DFT results

crystal; space group; system; measured; functional; remark; result
monoclinic Cu1 In1 Mg2 Se4; Cm; Sn_In, 1 in 6; -; HSEsol; -; largest local spin magnetic moment μ_spin 0.113 μ_B
Rb2VF2Cl4; C2/m; -; -; PBEsol+SOC; -; "largest local spin magnetic moment μ_spin 0.936 μ_B; magnitude of the largest atomic orbital magnetic moment 0.037 μ_B"
hexagonal CsMnBr3 (cesium manganese tribromide); P63/mmc; -; ordered moment = 3.5 μB (CsNiCl3 type, for Mn, 4.5 K); PBEsol; not the ground state; largest local spin magnetic moment μ_spin 4.457 μ_B
cubic Hg15 Mn1 S16; I-43m; -; -; r2SCAN+rVV10; -; largest local spin magnetic moment μ_spin 4.297 μ_B
orthorhombic Cl1 O4 P1 U1(001) surface; Cmcm; 3.5 Å film; -; HSE06; -; largest local spin magnetic moment μ_spin 1.726 μ_B
trigonal Cd1 Cl6 In1 Ti1; P312; -; -; r2SCAN+rVV10; -; largest local spin magnetic moment μ_spin 0.875 μ_B
elpasolite-type K2LiFeF6; Fm-3m; -; -; TASK; -; largest local spin magnetic moment μ_spin 4.367 μ_B
cubic H1 La1 O1; F-43m; Li_i (q = 0), 24-atom cell; -; r2SCAN; -; largest local spin magnetic moment μ_spin 0.087 μ_B
monoclinic Gd2Ge2O7 (gadolinium digermanate); C2/m; (110)-oriented surface, 16.6 Å film; -; r2SCAN+SOC; -; "largest local spin magnetic moment μ_spin 6.732 μ_B; magnitude of the largest atomic orbital magnetic moment 0.005 μ_B"
LN-type zinc metatitanate; -; Ir_Ti, 1 in 8; -; vdW-DF2; doubtful: differences from other cells or methods may come from unequal k-meshes, smearings or other settings; largest local spin magnetic moment μ_spin 0.605 μ_B
CrRuFeGe; R3m; -; -; PBEsol; -; largest local spin magnetic moment μ_spin 2.027 μ_B
Ca4MnHgO6; C2/m; -; -; TASK; -; largest local spin magnetic moment μ_spin 4.581 μ_B
monoclinic Cl2 Cs2 F4 Hf1; C2/m; V_F (q = 0), 36-atom cell; -; HSEsol; doubtful: differences from other cells or methods may come from unequal k-meshes, smearings or other settings; largest local spin magnetic moment μ_spin 0.225 μ_B
rhombohedral Co1 O6 Ru1 Sr3; R-3c; -; -; SCAN+rVV10; -; largest local spin magnetic moment μ_spin 2.596 μ_B
cubic I6 Mn1 Rb2(111) surface; Fm-3m; 19.2 Å film; -; WC; -; largest local spin magnetic moment μ_spin 3.151 μ_B
Zr2Ti4CrN7; I4/mmm; -; -; HSE06; not the ground state; largest local spin magnetic moment μ_spin 2.798 μ_B
tetragonal GdVO4 (gadolinium orthovanadate); I41/a; (001)-oriented surface, 5.6 Å film; -; BEEF-vdW; -; largest local spin magnetic moment μ_spin 6.755 μ_B
hexagonal Co3 Pd1(10-10) surface; P63/mmc; 8.9 Å film; -; HISS; doubtful: the result may owe much to the strain of another method's geometry; largest local spin magnetic moment μ_spin 2.279 μ_B
tetragonal Cs1 Cu1 F3(101) surface; P4/mbm; 10.0 Å film; -; r2SCAN; -; largest local spin magnetic moment μ_spin 0.770 μ_B
tetragonal Ag2 Ge1 Mn1 S4; I-4; -; -; PBEsol; -; largest local spin magnetic moment μ_spin 3.985 μ_B
orthorhombic C8 Co1 Cu1 N12; Cmmm; -; -; HSEsol; "not the ground state; doubtful"; "largest local spin magnetic moment μ_spin 0.919 μ_B; median optical transition energy E_med 9.781 eV"
Sr2GeO4; P21/c; Bi substituting for Sr (8-fold site), 1 in 8; -; PBEsol; doubtful: differences from other cells or methods may come from unequal k-meshes, smearings or other settings; largest local spin magnetic moment μ_spin 0.227 μ_B
SrWO4; C2/c; Sc substituting for Sr, 1 in 4; -; HISS; doubtful: differences from other cells or methods may come from unequal k-meshes, smearings or other settings; largest local spin magnetic moment μ_spin 0.461 μ_B
RbMnCl3; Pm-3m; -; RbMnCl3 (phase not stated): ordered moment = 4.2 μB (for Mn, 4.2 K, from (102) magnetic line, neutron diffraction); LDA; -; largest local spin magnetic moment μ_spin 4.198 μ_B